Calculations on Li2CeN2 (01-12) (space group P-3m1, #164) with r2SCAN+rVV10 yield a surface energy of 1.10 J/m2.
With DFT (PBE), we obtain for the (100) surface of ThIr2 (space group Fd-3m) (another cut) a surface energy of 1.89 J/m2.
With r2SCAN meta-GGA, we obtain for YCo3B2 (11-20) (space group P6/mmm, #191) a surface energy of 2.83 J/m2.
Calculations on the (001) surface of NaIr2As2 (space group I4/mmm) (another cut) with r2SCAN meta-GGA yield a surface energy of 0.33 J/m2.
With DFT (PBE), we obtain for Cs2Li5Pt10 (100) (space group Amm2, #38) (alternative slab cut) a surface energy of 0.60 J/m2.
Calculations on La2SnSb3 (110) (space group P-4m2, #115) with r2SCAN+rVV10 yield a surface energy of 0.67 J/m2.
Calculations on SrRu2As2 (001) (space group I4/mmm, #139) (alternative slab cut) with DFT (PBE) yield a surface energy of 0.77 J/m2.
With r2SCAN+rVV10, we obtain for marcasite FeS2 (101) (space group Pnnm, #58) (NSP calculation) a surface energy of 1.26 J/m2.